Relaxed structures from a DFT study of these cases:
- a regular Si-Si bond with added 2 F near the interface of SiO2 on relaxed Si0.5Ge0.5(001)
- a regular Si-Si bond near the interface of SiO2 on relaxed Si0.5Ge0.5(001)

They can include metastable forms and reference structures, such as a clean host or a free molecule. Learned potentials proposed many of the starting structures, and made any amorphous part.

A periodic cell (F2Ge47H4O72Si89), relaxed in r2SCAN:
214
Lattice="11.1006 0 0 0 11.1006 0 0.0499 0.6202 30.3851" pbc="T T T"
O 10.483 5.61 0.142
H 2.746 8.362 0.051
O 10.824 0.264 0.45
O 5.398 9.209 0.414
O 3.549 10.96 0.443
Ge 6.66 1.153 0.516
Ge 1.709 7.343 0.51
F 5.673 5.775 0.581
Si 0.903 1.357 0.709
F 2.881 2.975 0.724
Si 4.001 4.146 0.698
Si 7.064 6.625 0.78
Si 9.615 4.466 0.906
Si 9.852 10.145 0.898
Si 2.685 0.305 1.795
Si 5.936 8.438 1.763
Ge 5.644 2.912 1.908
Si 2.807 5.76 1.935
Ge 11.047 3.005 2.039
Ge 0.121 8.524 1.987
Si 8.204 0.154 2.082
Si 8.352 5.636 2.39
Ge 4.29 7.189 3.189
Ge 4.122 1.569 3.288
Si 1.425 4.389 3.343
Si 1.55 9.891 3.31
Ge 9.622 1.592 3.415
Si 6.966 9.816 3.403
Si 6.928 4.202 3.503
Ge 9.795 7.179 3.457
Ge 0.044 0.137 4.686
Ge 5.496 0.109 4.713
Si 2.794 2.996 4.703
Ge 5.525 5.697 4.728
Si 2.89 8.523 4.683
Ge 0.046 5.693 4.806
Si 8.377 8.538 4.803
Si 8.324 2.932 4.878
Ge 1.438 1.568 6.094
Si 4.126 4.343 6.133
Ge 1.502 7.128 6.111
Ge 6.997 7.081 6.124
Si 4.149 9.867 6.147
Si 9.745 9.905 6.145
Ge 6.945 1.489 6.159
Si 9.71 4.333 6.181
Ge 0.038 2.962 7.525
Ge 5.557 2.97 7.512
Si 2.79 5.696 7.53
Si 8.34 5.687 7.54
Ge 0.059 8.53 7.514
Ge 5.585 8.52 7.511
Si 2.781 11.241 7.505
Si 8.355 11.225 7.532
Ge 9.715 1.546 8.91
Ge 4.14 1.553 8.903
Si 1.431 4.334 8.911
Si 6.982 4.319 8.916
Ge 4.164 7.105 8.9
Ge 9.71 7.11 8.9
Si 1.446 9.891 8.925
Si 6.991 9.877 8.908
Si 2.796 2.98 10.287
Si 8.361 2.961 10.287
Ge 5.562 5.687 10.292
Ge 11.103 5.671 10.293
Si 2.808 8.512 10.295
Si 8.331 8.518 10.282
Ge 0.031 11.245 10.319
Ge 5.584 11.252 10.293
Ge 1.453 1.593 11.707
Ge 7.006 1.578 11.699
Si 4.147 4.334 11.679
Si 9.7 4.307 11.695
Ge 1.437 7.071 11.671
Ge 6.971 7.107 11.682
Si 4.176 9.879 11.669
Si 9.684 9.871 11.655
Si 8.316 5.669 13.044
Ge 11.072 8.476 12.999
Si 2.848 11.263 13.04
Ge 0.034 3.002 13.125
Ge 5.6 3.042 13.069
Si 2.769 5.641 13.088
Ge 5.543 8.507 13.089
Si 8.367 11.239 13.068
Si 1.39 9.883 14.274
Ge 4.256 1.58 14.438
Ge 9.71 7.001 14.423
Si 7.024 9.845 14.425
Ge 9.703 1.575 14.482
Si 6.937 4.442 14.522
Ge 4.072 7.087 14.467
Si 1.453 4.318 14.581
Si 2.623 8.52 15.727
Si 8.319 3.029 15.819
Si 8.385 8.464 15.774
Ge 0.078 11.214 15.779
Ge 5.707 11.236 15.824
Si 2.825 2.866 15.913
Ge 0.051 5.739 15.977
Ge 5.504 5.833 15.965
Ge 3.741 10.25 16.873
Si 2.003 0.844 16.984
Si 10.187 9.408 16.965
Si 0.833 7.759 17.091
Si 7.122 1.556 17.166
Ge 9.812 4.16 17.342
Si 4.213 4.267 17.27
Si 6.943 7.315 17.256
H 10.801 3.091 17.827
O 8.337 0.906 18.093
O 7.623 6.199 18.218
O 6.357 8.458 18.295
H 3.923 9.865 18.334
Si 5.491 2.636 18.427
O 3.256 5.074 18.386
O 9.796 9.841 18.513
O 1.819 0.735 18.645
O 1.061 7.668 18.74
O 4.311 1.57 18.841
Si 8.792 5.478 19.064
Si 8.891 10.985 19.216
O 0.85 5.211 19.548
Si 2.868 1.555 19.572
O 2.184 3.002 19.627
Si 2.327 4.583 19.627
O 9.819 6.637 19.581
O 6.206 3.083 19.815
Si 0.317 6.716 19.819
Si 6.525 9.066 19.789
O 7.579 10.284 19.867
O 9.816 0.667 20.314
O 5.079 9.594 20.328
O 8.096 4.808 20.373
O 7.01 7.909 20.838
Si 6.682 4.193 20.873
O 5.51 5.306 20.943
O 3.139 1.028 21.06
O 2.926 4.986 21.063
O 3.876 7.387 21.113
O 0.64 7.204 21.32
Si 4.15 5.867 21.598
Si 4.294 8.884 21.566
Si 10.39 11.412 21.795
O 3.004 9.717 22.033
O 9.847 9.918 22.047
O 0.893 11.374 22.029
Si 2.49 11.246 22.236
O 6.908 3.448 22.278
Si 6.788 7.896 22.447
O 5.401 8.699 22.758
O 9.782 1.325 22.884
Si 0.496 6.936 22.904
O 6.74 6.397 23.028
O 10.918 5.499 23.199
O 4.135 5.761 23.212
O 7.989 8.574 23.224
Si 9.479 9.097 23.373
O 1.919 7.054 23.638
O 10.615 8 23.597
O 3.019 0.644 23.683
O 5.194 2.13 23.821
Si 6.544 3.004 23.785
O 7.699 2.029 24.342
Si 9.308 1.982 24.279
O 9.876 3.468 24.328
Si 3.161 6.346 24.372
Si 10.07 5.037 24.498
Si 7.06 5.867 24.53
Si 4.034 1.416 24.689
O 6.45 4.368 24.672
O 8.662 5.806 24.652
O 9.384 9.991 24.682
O 2.711 5.131 25.317
O 3.914 7.45 25.275
O 3.214 2.586 25.416
O 9.852 1.209 25.591
O 6.456 6.912 25.622
O 10.897 5.34 25.847
O 4.656 11.545 25.838
Si 10.076 10.741 25.892
O 0.56 10.381 25.978
Si 3.212 3.938 26.273
Si 5.141 7.591 26.32
O 5.266 9.155 26.727
O 4.649 4.268 26.937
Si 4.468 10.524 27.091
O 1.316 1.351 27.283
O 2.877 10.241 27.256
O 9.409 10.248 27.285
Si 1.393 10.846 27.297
Si 10.629 5.078 27.412
O 2.206 3.769 27.502
O 4.867 6.775 27.695
O 10.779 3.495 27.77
O 9.127 5.572 27.793
Si 1.098 2.748 28.051
Si 5.103 5.236 28.153
O 0.626 5.95 28.235
O 6.666 4.935 28.41
O 4.972 11.131 28.525
O 10.362 8.094 28.632
Si 10.173 9.691 28.6
O 0.592 10.299 28.601
Si 8.043 5.526 28.987
Si 0.247 7.033 29.382
O 4.235 4.946 29.475
O 1.306 2.492 29.604
H 7.469 2.316 29.697
O 7.756 7.006 29.66
O 9.309 10.145 29.884
O 8.615 4.523 30.146
Si 5.052 11.271 30.159

A periodic cell (F2Ge47H4O72Si89, charge +2), relaxed in r2SCAN:
214
Lattice="11.1006 0 0 0 11.1006 0 0.0499 0.6202 30.3851" pbc="T T T"
O 10.379 5.497 0.031
F 7.333 8.171 0.004
O 10.961 0.467 0.301
F 5.55 6.295 0.296
Si 7.162 6.625 0.268
Ge 1.573 7.306 0.316
O 3.43 11.041 0.427
Ge 6.585 1.085 0.47
Si 4.179 4.417 0.661
O 5.081 9.18 0.748
Si 9.94 10.344 0.706
Si 0.941 1.571 0.845
Si 9.493 4.441 0.879
Ge 5.611 2.916 1.829
Si 2.625 5.755 1.837
Ge 0.094 8.618 1.819
Si 2.664 0.365 1.851
Si 8.223 0.19 1.985
Ge 10.907 3.085 2.169
Si 8.164 5.827 2.198
Si 5.503 8.634 2.212
Ge 4.085 1.65 3.295
Ge 4.065 7.087 3.288
Ge 9.728 7.275 3.3
Si 1.479 9.915 3.269
Si 6.855 4.317 3.402
Si 1.357 4.416 3.377
Si 7.002 9.921 3.431
Ge 9.527 1.592 3.457
Ge 11.089 0.145 4.687
Ge 5.482 0.215 4.733
Si 2.745 3.039 4.727
Ge 11.058 5.8 4.74
Si 2.756 8.573 4.73
Si 8.239 3.025 4.83
Ge 5.453 5.697 4.765
Si 8.355 8.559 4.791
Ge 1.385 1.587 6.088
Si 9.659 4.396 6.131
Ge 6.949 7.121 6.108
Ge 1.392 7.173 6.14
Si 4.114 9.913 6.117
Ge 6.907 1.592 6.179
Si 4.066 4.361 6.173
Si 9.7 9.926 6.154
Si 2.742 0.173 7.503
Si 8.316 0.178 7.518
Ge 11.082 3.009 7.494
Si 2.72 5.737 7.532
Si 8.296 5.72 7.528
Ge 5.54 8.562 7.501
Ge 5.495 3.008 7.562
Ge 11.089 8.572 7.562
Ge 4.096 1.565 8.925
Ge 9.684 1.582 8.901
Si 1.381 4.357 8.907
Si 6.952 4.356 8.925
Ge 4.118 7.138 8.891
Ge 9.656 7.128 8.92
Si 1.414 9.921 8.933
Si 6.954 9.919 8.895
Si 2.749 3.003 10.291
Si 8.329 2.983 10.288
Ge 5.526 5.723 10.291
Ge 11.067 5.691 10.304
Si 2.775 8.537 10.302
Si 8.285 8.55 10.282
Ge 5.553 11.27 10.308
Ge 11.102 11.282 10.32
Ge 1.425 1.612 11.718
Ge 6.984 1.597 11.708
Si 9.673 4.316 11.699
Si 4.12 4.352 11.674
Ge 1.413 7.088 11.68
Ge 6.936 7.135 11.687
Si 4.15 9.889 11.678
Si 9.658 9.891 11.651
Si 8.29 5.683 13.033
Ge 11.045 8.494 13.004
Si 2.826 11.276 13.043
Ge 11.107 3.014 13.134
Ge 5.574 3.061 13.074
Si 2.753 5.654 13.097
Ge 5.514 8.52 13.105
Si 8.348 11.251 13.074
Si 1.377 9.89 14.281
Ge 4.241 1.582 14.44
Ge 9.689 6.998 14.418
Si 7.009 9.848 14.43
Ge 9.691 1.577 14.493
Si 6.927 4.459 14.522
Ge 4.067 7.086 14.49
Si 1.438 4.32 14.582
Si 2.613 8.522 15.732
Si 8.312 3.044 15.814
Si 8.364 8.452 15.773
Ge 0.069 11.214 15.792
Ge 5.7 11.245 15.827
Si 2.808 2.861 15.911
Ge 0.036 5.738 15.973
Ge 5.515 5.839 15.989
Si 10.178 9.383 16.941
Ge 3.741 10.246 16.881
Si 1.999 0.839 17.001
Si 0.828 7.746 17.094
Si 7.142 1.554 17.163
Ge 9.819 4.149 17.344
Si 4.228 4.239 17.25
Si 6.964 7.31 17.315
H 10.82 3.07 17.78
O 8.396 0.901 18.032
O 7.659 6.186 18.255
H 3.946 9.847 18.336
Si 5.495 2.605 18.422
O 3.306 5.059 18.377
O 6.406 8.451 18.365
O 9.759 9.778 18.484
O 1.827 0.73 18.659
O 1.052 7.642 18.737
O 4.335 1.514 18.831
Si 8.816 5.438 19.101
Si 8.924 10.979 19.172
O 0.903 5.165 19.512
Si 2.902 1.524 19.585
O 2.261 2.986 19.643
Si 2.389 4.566 19.624
O 9.856 6.569 19.644
O 6.146 3.116 19.812
Si 0.36 6.658 19.825
Si 6.58 9.109 19.842
O 7.588 10.367 19.855
O 9.915 0.618 20.234
O 8.123 4.728 20.392
O 5.13 9.617 20.385
Si 6.666 4.199 20.872
O 5.595 5.408 20.917
O 7.135 8.019 20.926
O 3.001 4.994 21.047
O 3.163 0.996 21.075
O 3.911 7.415 21.129
O 0.756 7.087 21.326
Si 4.213 5.896 21.576
Si 4.343 8.893 21.611
Si 10.428 11.314 21.722
O 9.981 9.771 21.907
O 3.029 9.698 22.067
O 0.912 11.387 22.079
O 6.741 3.447 22.289
Si 2.514 11.225 22.259
Si 6.894 7.997 22.533
O 9.634 1.132 22.775
O 5.444 8.698 22.816
Si 0.587 6.825 22.906
O 6.935 6.473 23.067
O 4.231 5.76 23.193
O 11.12 5.354 23.263
O 8.042 8.771 23.346
Si 9.619 9.064 23.307
O 10.572 7.803 23.505
O 3.075 0.591 23.708
O 1.988 7.041 23.684
Si 6.476 3.031 23.819
O 9.607 3.431 23.899
O 5.056 2.303 24.048
Si 9.157 1.914 24.088
O 7.554 1.908 24.246
Si 10.112 4.847 24.414
Si 3.228 6.264 24.358
Si 7.242 5.886 24.545
O 9.931 10.019 24.539
O 6.608 4.399 24.702
O 8.847 5.815 24.711
Si 3.985 1.359 24.798
O 2.724 4.976 25.191
O 3.996 7.265 25.367
O 9.772 1.308 25.464
O 3.004 2.368 25.598
O 6.616 6.915 25.645
O 10.902 4.672 25.817
Si 10.261 10.911 25.796
O 4.673 11.472 25.921
O 0.756 10.92 26.076
Si 3.118 3.832 26.237
Si 5.262 7.474 26.346
O 5.309 9.035 26.794
O 4.587 4.107 26.874
O 9.535 10.257 27.099
Si 4.512 10.405 27.143
O 2.929 10.12 27.328
Si 10.576 4.705 27.381
O 2.172 3.871 27.536
Si 1.538 10.899 27.485
O 8.99 4.959 27.628
O 5.075 6.581 27.704
O 1.717 1.306 28.02
O 0.333 5.929 28.041
O 10.897 3.274 28.102
Si 5.093 5.017 28.089
Si 1.327 2.814 28.391
O 6.542 4.416 28.48
Si 10.154 9.708 28.477
O 0.634 10.089 28.56
O 4.995 10.934 28.64
O 10.106 8.102 28.67
Si 7.982 5.006 28.865
Si 11.134 6.973 29.236
O 7.72 6.553 29.302
O 4.162 4.904 29.451
H 7.309 2.158 29.574
O 9.368 10.433 29.686
O 1.653 3.001 29.97
O 8.603 4.252 30.176
H 2.748 8.832 30.215
Si 4.942 11.19 30.246

A periodic cell (F2Ge47H4O72Si89), relaxed in r2SCAN:
214
Lattice="11.1006 0 0 0 11.1006 0 0.0499 0.6202 30.3851" pbc="T T T"
H 2.722 8.26 0.042
O 10.339 5.607 0.152
O 5.336 9.101 0.408
Ge 6.638 1.088 0.524
F 3.024 2.962 0.479
Ge 1.657 7.285 0.532
O 3.542 10.904 0.463
O 10.916 0.266 0.626
F 8.46 7.998 0.605
Si 4.038 4.188 0.725
Si 0.961 1.391 0.758
Si 7.376 6.833 0.849
Si 9.857 10.169 0.847
Si 9.579 4.411 0.953
Si 2.717 0.305 1.818
Si 5.76 8.267 1.771
Ge 5.676 2.909 1.906
Si 2.743 5.707 1.974
Ge 0.087 8.517 1.971
Si 8.179 0.082 2.076
Ge 11.047 2.995 2.083
Si 8.348 5.569 2.469
Ge 4.183 7.134 3.248
Ge 4.143 1.568 3.298
Si 1.519 9.889 3.302
Ge 9.585 1.549 3.413
Si 1.404 4.347 3.404
Si 6.918 9.705 3.358
Ge 9.811 7.145 3.479
Si 6.902 4.172 3.551
Ge 0.018 0.117 4.692
Si 2.794 2.959 4.734
Si 2.83 8.519 4.707
Ge 5.511 11.165 4.695
Ge 5.491 5.672 4.757
Si 8.359 8.5 4.797
Si 8.313 2.896 4.899
Ge 0.045 5.679 4.852
Ge 1.418 1.537 6.108
Ge 6.982 7.058 6.134
Si 4.134 9.855 6.143
Si 9.72 9.877 6.145
Ge 6.936 1.449 6.169
Si 4.108 4.316 6.166
Si 9.696 4.306 6.199
Ge 1.486 7.116 6.155
Ge 0.029 2.942 7.54
Ge 5.55 2.938 7.524
Ge 0.031 8.515 7.534
Ge 5.57 8.506 7.513
Si 2.769 11.218 7.515
Si 8.346 11.198 7.545
Si 2.781 5.68 7.558
Si 8.323 5.663 7.552
Ge 4.124 1.533 8.915
Ge 9.705 1.525 8.92
Si 1.416 4.318 8.928
Si 6.971 4.295 8.928
Ge 4.158 7.092 8.915
Ge 9.69 7.092 8.915
Si 1.431 9.873 8.937
Si 6.976 9.858 8.918
Si 8.354 2.943 10.297
Si 2.785 2.966 10.299
Ge 5.556 5.671 10.303
Ge 11.089 5.659 10.307
Si 2.797 8.498 10.306
Si 8.316 8.504 10.294
Ge 0.023 11.231 10.332
Ge 5.573 11.237 10.304
Ge 1.443 1.582 11.718
Ge 6.995 1.567 11.708
Si 4.136 4.323 11.688
Si 9.689 4.293 11.706
Ge 1.426 7.061 11.681
Ge 6.96 7.094 11.693
Si 4.164 9.868 11.678
Si 9.672 9.86 11.664
Ge 11.064 8.47 13.008
Si 2.839 11.255 13.049
Ge 0.027 2.994 13.136
Ge 5.591 3.035 13.077
Si 2.76 5.633 13.098
Si 8.309 5.66 13.05
Ge 5.533 8.498 13.096
Si 8.359 11.234 13.076
Si 1.381 9.881 14.284
Ge 4.247 1.574 14.446
Ge 9.704 6.993 14.426
Si 7.014 9.842 14.427
Ge 9.695 1.571 14.494
Si 6.927 4.44 14.527
Ge 4.063 7.081 14.476
Si 1.447 4.311 14.592
Si 2.617 8.518 15.732
Si 8.311 3.033 15.822
Si 8.382 8.464 15.768
Ge 0.075 11.214 15.794
Ge 5.698 11.231 15.83
Si 2.823 2.863 15.925
Ge 0.045 5.736 15.984
Ge 5.501 5.834 15.971
Ge 3.731 10.249 16.882
Si 2 0.847 17.002
Si 10.181 9.403 16.966
Si 0.83 7.757 17.094
Si 7.117 1.555 17.161
Si 6.936 7.335 17.25
Si 4.215 4.268 17.278
Ge 9.797 4.171 17.351
H 10.779 3.1 17.847
O 8.346 0.905 18.071
O 7.622 6.24 18.229
O 6.342 8.496 18.266
H 3.911 9.863 18.342
Si 5.499 2.637 18.435
O 3.256 5.081 18.387
O 9.78 9.827 18.513
O 1.824 0.747 18.666
O 1.065 7.671 18.742
O 4.319 1.572 18.853
Si 8.787 5.506 19.069
Si 8.893 10.991 19.205
O 0.841 5.209 19.53
Si 2.879 1.565 19.588
O 2.202 3.015 19.646
Si 2.325 4.598 19.627
O 9.823 6.651 19.596
O 6.229 3.082 19.817
Si 0.323 6.717 19.821
Si 6.509 9.097 19.763
O 7.568 10.313 19.859
O 9.835 0.681 20.282
O 5.067 9.619 20.32
O 8.088 4.838 20.376
O 6.998 7.925 20.79
Si 6.676 4.213 20.866
O 5.483 5.305 20.91
O 3.156 1.05 21.08
O 2.901 5.036 21.061
O 3.896 7.416 21.157
O 0.673 7.191 21.32
Si 4.148 5.881 21.603
Si 4.311 8.92 21.583
Si 10.406 11.42 21.765
O 9.91 9.9 21.969
O 0.905 11.42 22.048
O 3.026 9.753 22.07
O 6.9 3.495 22.285
Si 2.504 11.282 22.265
Si 6.81 7.914 22.401
O 5.451 8.752 22.749
O 9.737 1.308 22.843
Si 0.562 6.948 22.911
O 6.731 6.409 22.966
O 8.052 8.543 23.15
O 11.034 5.5 23.25
O 4.143 5.729 23.216
Si 9.529 9.094 23.302
O 1.986 7.112 23.636
O 10.663 8.009 23.583
O 3.034 0.69 23.71
O 5.179 2.213 23.837
Si 6.542 3.063 23.794
Si 9.305 1.995 24.238
O 7.7 2.086 24.34
O 9.92 3.464 24.262
Si 3.195 6.353 24.377
Si 10.105 5.027 24.484
O 8.699 5.81 24.535
Si 7.1 5.908 24.466
O 9.417 10.035 24.574
Si 4.045 1.475 24.715
O 6.458 4.43 24.683
O 2.681 5.165 25.328
O 3.99 7.428 25.276
O 9.856 1.225 25.548
O 3.202 2.617 25.466
O 6.565 7.01 25.531
Si 10.118 10.754 25.797
O 4.725 11.622 25.847
O 10.813 5.31 25.901
O 0.613 10.439 25.86
Si 3.141 3.976 26.313
Si 5.25 7.632 26.268
O 5.321 9.201 26.664
O 4.537 4.312 27.042
O 2.92 10.287 27.148
Si 4.516 10.555 27.059
O 9.469 10.192 27.164
Si 1.428 10.861 27.205
O 1.281 1.363 27.284
O 2.099 3.805 27.509
Si 10.538 5.065 27.466
O 5.081 6.805 27.645
O 10.701 3.482 27.83
O 9.044 5.549 27.891
Si 1.033 2.744 28.071
Si 5.161 5.279 28.169
O 0.52 5.981 28.262
O 6.652 4.688 28.37
Si 10.206 9.748 28.532
O 0.669 10.218 28.483
O 4.973 11.091 28.537
O 10.253 8.152 28.749
Si 7.946 5.343 29.064
Si 0.136 7.043 29.427
O 1.268 2.478 29.618
O 4.412 5.306 29.601
H 7.436 2.216 29.685
O 9.415 10.497 29.7
O 7.377 6.71 29.769
O 8.598 4.387 30.214
Si 5.037 11.189 30.177

A periodic cell (F2Ge47H4O72Si89), relaxed in r2SCAN:
214
Lattice="11.1006 0 0 0 11.1006 0 0.0499 0.6202 30.3851" pbc="T T T"
H 2.722 8.261 0.043
O 10.34 5.606 0.151
O 5.337 9.101 0.408
Ge 6.638 1.088 0.524
F 3.026 2.961 0.481
Ge 1.657 7.284 0.531
O 3.542 10.904 0.463
O 10.917 0.266 0.627
F 8.46 7.998 0.604
Si 4.038 4.189 0.726
Si 0.962 1.391 0.76
Si 7.375 6.833 0.848
Si 9.857 10.169 0.847
Si 9.579 4.411 0.952
Si 2.718 0.305 1.819
Si 5.76 8.266 1.771
Ge 5.677 2.91 1.906
Si 2.743 5.708 1.975
Ge 0.087 8.516 1.971
Si 8.178 0.082 2.076
Ge 11.047 2.995 2.083
Si 8.348 5.57 2.468
Ge 4.182 7.135 3.248
Ge 4.143 1.568 3.298
Si 1.519 9.889 3.302
Ge 9.584 1.55 3.413
Si 1.403 4.348 3.405
Si 6.917 9.705 3.358
Ge 9.81 7.146 3.479
Si 6.902 4.173 3.551
Ge 0.017 0.117 4.692
Si 2.793 2.959 4.734
Si 2.829 8.52 4.708
Ge 5.511 11.166 4.695
Ge 5.49 5.673 4.757
Si 8.358 8.5 4.797
Si 8.312 2.897 4.899
Ge 0.044 5.68 4.853
Ge 1.418 1.537 6.108
Ge 6.981 7.059 6.135
Si 4.134 9.856 6.143
Si 9.72 9.877 6.145
Ge 6.935 1.45 6.169
Si 4.107 4.316 6.166
Si 9.696 4.307 6.199
Ge 1.486 7.117 6.156
Ge 0.029 2.942 7.54
Ge 5.549 2.938 7.525
Ge 0.031 8.516 7.534
Ge 5.569 8.507 7.514
Si 2.769 11.219 7.515
Si 8.346 11.199 7.545
Si 2.78 5.681 7.559
Si 8.322 5.663 7.553
Ge 4.124 1.534 8.915
Ge 9.704 1.525 8.92
Si 1.416 4.319 8.928
Si 6.97 4.296 8.928
Ge 4.158 7.093 8.916
Ge 9.689 7.092 8.915
Si 1.431 9.873 8.937
Si 6.976 9.859 8.918
Si 8.354 2.944 10.297
Si 2.785 2.966 10.299
Ge 5.556 5.671 10.303
Ge 11.089 5.659 10.307
Si 2.797 8.498 10.306
Si 8.316 8.504 10.294
Ge 0.023 11.232 10.332
Ge 5.572 11.237 10.304
Ge 1.443 1.582 11.718
Ge 6.996 1.568 11.708
Si 4.136 4.323 11.688
Si 9.69 4.293 11.706
Ge 1.426 7.061 11.681
Ge 6.96 7.095 11.693
Si 4.164 9.868 11.678
Si 9.672 9.861 11.665
Ge 11.065 8.47 13.008
Si 2.84 11.256 13.049
Ge 0.028 2.994 13.136
Ge 5.592 3.035 13.078
Si 2.761 5.633 13.099
Si 8.309 5.66 13.05
Ge 5.534 8.498 13.097
Si 8.36 11.235 13.076
Si 1.381 9.881 14.284
Ge 4.247 1.574 14.447
Ge 9.705 6.993 14.426
Si 7.014 9.842 14.427
Ge 9.696 1.571 14.494
Si 6.928 4.44 14.527
Ge 4.064 7.081 14.476
Si 1.447 4.311 14.592
Si 2.618 8.518 15.733
Si 8.312 3.033 15.823
Si 8.383 8.464 15.767
Ge 0.076 11.214 15.794
Ge 5.699 11.232 15.83
Si 2.824 2.864 15.925
Ge 0.046 5.737 15.984
Ge 5.502 5.835 15.971
Ge 3.732 10.249 16.882
Si 2.001 0.847 17.002
Si 10.182 9.402 16.966
Si 0.83 7.757 17.095
Si 7.119 1.555 17.162
Si 6.937 7.335 17.25
Si 4.216 4.269 17.278
Ge 9.799 4.171 17.351
H 10.782 3.1 17.846
O 8.347 0.904 18.072
O 7.623 6.24 18.229
O 6.342 8.496 18.265
H 3.913 9.864 18.342
Si 5.5 2.638 18.434
O 3.258 5.081 18.388
O 9.781 9.827 18.513
O 1.825 0.747 18.666
O 1.066 7.671 18.742
O 4.32 1.572 18.851
Si 8.787 5.505 19.068
Si 8.893 10.99 19.205
O 0.842 5.208 19.531
Si 2.881 1.565 19.588
O 2.204 3.015 19.647
Si 2.326 4.598 19.628
O 9.824 6.65 19.596
O 6.228 3.082 19.818
Si 0.324 6.717 19.821
Si 6.509 9.096 19.763
O 7.569 10.312 19.86
O 9.835 0.68 20.282
O 5.068 9.619 20.32
O 8.088 4.837 20.375
O 6.997 7.923 20.789
Si 6.676 4.214 20.866
O 5.484 5.306 20.91
O 3.16 1.05 21.079
O 2.902 5.036 21.063
O 3.895 7.416 21.157
O 0.673 7.19 21.321
Si 4.149 5.881 21.603
Si 4.311 8.92 21.583
Si 10.408 11.42 21.764
O 9.917 9.898 21.97
O 0.907 11.424 22.046
O 3.027 9.753 22.071
O 6.9 3.496 22.285
Si 2.506 11.283 22.264
Si 6.811 7.913 22.399
O 5.451 8.75 22.748
O 9.737 1.307 22.842
Si 0.561 6.946 22.912
O 6.735 6.409 22.965
O 8.053 8.545 23.145
O 11.034 5.498 23.25
O 4.145 5.731 23.216
Si 9.531 9.093 23.301
O 1.986 7.109 23.637
O 10.663 8.006 23.584
O 3.035 0.691 23.71
O 5.174 2.22 23.837
Si 6.541 3.064 23.794
Si 9.301 1.993 24.236
O 7.694 2.079 24.337
O 9.908 3.465 24.258
Si 3.195 6.351 24.378
Si 10.103 5.027 24.484
O 8.702 5.816 24.538
Si 7.102 5.909 24.467
O 9.417 10.034 24.574
Si 4.045 1.475 24.715
O 6.464 4.43 24.685
O 2.681 5.161 25.326
O 3.987 7.426 25.279
O 9.853 1.225 25.547
O 3.201 2.612 25.472
O 6.563 7.011 25.53
Si 10.118 10.754 25.796
O 4.73 11.622 25.845
O 10.814 5.303 25.901
O 0.613 10.441 25.859
Si 3.139 3.974 26.314
Si 5.249 7.632 26.269
O 5.32 9.201 26.664
O 4.536 4.312 27.043
O 2.92 10.292 27.144
Si 4.517 10.557 27.058
O 9.469 10.193 27.163
Si 1.427 10.863 27.204
O 1.276 1.364 27.286
O 2.096 3.806 27.51
Si 10.537 5.064 27.466
O 5.082 6.805 27.646
O 10.699 3.483 27.835
O 9.043 5.549 27.889
Si 1.031 2.745 28.074
Si 5.16 5.279 28.17
O 0.519 5.983 28.26
O 6.651 4.687 28.371
Si 10.207 9.748 28.531
O 0.67 10.216 28.481
O 4.974 11.091 28.536
O 10.251 8.152 28.75
Si 7.945 5.342 29.063
Si 0.136 7.044 29.426
O 1.269 2.479 29.62
O 4.411 5.307 29.602
H 7.437 2.216 29.685
O 9.416 10.499 29.7
O 7.377 6.71 29.768
O 8.598 4.387 30.214
Si 5.037 11.189 30.176
